First-principles data

compound  space group  case  measured  method  remark  result
LiHg2InS4  Pmn21  (120) surface  -  r2SCAN+rVV10  -  γ_surf 0.37 J/m2
TaHf7C8  #225  -  -  r2SCAN  -  net spin moment 0.00 Bohr magnetons per atom
lead(II) sulfide  #2  -  PbS (Fm-3m): formation enthalpy -100.4 kJ/mol (298 K)  r2SCAN+rVV10  -  E_f -0.63 eV/atom
Ni2BaGe2 (001) surface  #139  NM calculation  -  r2SCAN+rVV10  -  γ_surf 0.99 J/m2
Na3Sr2TaO6  C2/m  -  -  r2SCAN  -  net spin moment 0.00 Bohr magnetons per atom
Al2Cu2SeS3 (11-1) surface  #5  -  -  r2SCAN  -  γ_surf 0.59 J/m2
Cr3BO6  Pnma  (101) surface  -  r2SCAN  -  γ_surf 1.74 J/m2
K8PdI6  Fm-3m  -  -  HSE06  -  computed direct band gap 2.09 eV; computed band gap with SOC 1.75 eV
Sb2SiTe4  #166  -  -  HSE06  without spin-orbit coupling  computed band gap 0.28 eV
IrNi35Te24  #6  -  -  r2SCAN  -  modulus of rigidity (G) 35 GPa; Young's modulus E 91 GPa
YGe  #62  -  YGe (Cmcm): band gap 0 eV (metallic, no gap)  r2SCAN  -  computed band gap 0.00 eV
ordered Mg0.5Zn0.5Se  #33  -  -  HSE06  -  computed band gap 3.13 eV
BiIn15Ba24P32  #1  -  -  HSEsol  -  volume 29.4 A^3/atom
CdLi3AsSe (10-17) surface  #166  -  -  r2SCAN+rVV10  -  γ_surf 0.61 J/m2
Hg2GeI6  P-3m1  -  -  r2SCAN+D4  -  net spin moment 0.00 Bohr magnetons per atom
Ru3Ti2Zr  #65  -  -  r2SCAN  -  volume 15.4 A^3/atom